DFT results

WC run on VPO5 in C2/m, +4.5% shear strain between [010] and [100] finished: hole mass (harmonic mean over directions) = 2.448 m_e
DFT (PBEsol) run on Ag2Cu2Al in R3m, under uniaxial strain of +1.2% in the [0001] direction finished: calculated band gap = 0.0 eV
PBE0@PBE run on NaH2PO3Te in Cm finished: calculated band gap = 4.7 eV
r2SCAN meta-GGA run on Ga5Al3As8 in P3m1, P3m1 ordered phase, 25% dissimilar pairs (remark: doubtful: it includes the strain energy of another functional's geometry) finished: formation energy = -0.5 eV/atom